At the SCAN+rVV10 level, double perovskite Ba2YSbO6 shows a median energy of the optical transitions of 9.665 eV.
At the GGA-PBEsol level, Hf2Ni4ZnGa in P-3m1 shows a volume of 13.9 Å³/atom.
According to r²SCAN, AgCu2GaTe4 in Amm2 has a density of states within about 0.4 eV of the Fermi level of 0.475 states/eV per atom and an energy relative to the I-42m order of 4.859 meV/atom.
At the SCAN+rVV10 level, VPt3Se6Te2 in P3m1 (+2% uniaxial strain along [11-20]) shows a calculated band gap of 0.00 eV.
At the N12 level, UV2 in Fd-3m (+3% [001] uniaxial strain) shows a density of states within about 0.2 eV of the Fermi level of 2.133 states/eV per atom, an energy relative to the unstrained cell of 7.487 meV/atom and a uniaxial stress, positive in tension of 5.156 GPa.
According to HSE, C5FeS5 in C2/c (at p = 6 GPa) has a calculated band gap of 2.01 eV.
According to PET-MAD-S 1.6 (machine-learned potential), NaSrRhF6 in P312 (+2.4% biaxial strain in the (0001) plane, other dimensions held) has an energy relative to the unstrained cell of 6.627 meV/atom and a mean in-plane stress, positive in tension of 2.792 GPa.
At the LDA level, RuPt in P4/mmm shows a calculated band gap of 0.00 eV.
According to r²SCAN, MgY2 in I4/mmm (on the lattice of MgLa2) has an elastic constant C13 of 21.48 GPa, an elastic constant C33 of 38.90 GPa, an elastic constant C44 of 32.11 GPa, a Poisson's ratio (Hill average) of 0.211, a longitudinal speed of sound in a polycrystal of 3.967 km/s and a transverse speed of sound in a polycrystal of 2.401 km/s.
According to GGA-PBEsol, Mg2ZnBN3 in P63/mmc ((0001) biaxial strain, ε_∥ = -2.25%, ε_⊥ = 0) has a hole mass (harmonic mean over directions) of 0.446 m_e, an energy relative to the unstrained cell of 11.83 meV/atom and a mean in-plane stress, positive in tension of -7.196 GPa.
At the PET-OMAD-S (machine-learned potential) level, NiAs-type BaO in P63/mmc shows a bulk modulus of 71 GPa. In the lab, BaO (Fm-3m) shows a bulk modulus of 74.06 GPa (298 K, isothermal).
At the HSE level, Na2Pt3O4 in Immm (cell parameters taken from Na2Pd3O4) shows a calculated band gap of 1.65 eV.
According to r²SCAN, TiNiGe in P-6m2 has a formation energy of -0.60 eV/atom.
At the PBEsol+DMFT level, Cu2CrSe4 in Aem2 shows a largest lasting moment of a d shell in the paramagnet of 1.088 μB, a largest instantaneous moment of a d shell of 2.212 μB and a mass enhancement of the quasiparticles of 2.165.
According to GGA-PBEsol, HfCo2P2 in I4/mmm (remark: without LO-TO splitting) has a highest zone-center phonon frequency of 516 cm-1.
According to PBEsol+DMFT, ZrCoNi2Al4 in P4/mmm (cell parameters taken from TiCoNi2Al4) has a calculated band gap of 0.00 eV.